| Formula | System | Functional | Remark | Isotropic ⁷⁵As hyperfine coupling a [MHz] | Axial ⁷⁵As hyperfine coupling b (A∥ = a + 2b) [MHz] |
|---|---|---|---|---|---|
| ZB AsGa | arsenic-boron pair (As(Ga)–B(Ga)), charge +1, spin 1/2, about Cs symmetry, nucleus: As with 1 B at 2.14 Å and 3 Ga at 2.49 Å, 3.43 Å from the atom with the most spin | r²SCAN on HSE06 geometries | the isotropic part lacks core polarization; in a test radical the isotropic part was over 25% off the all-electron value | 91.7 | 5.85 |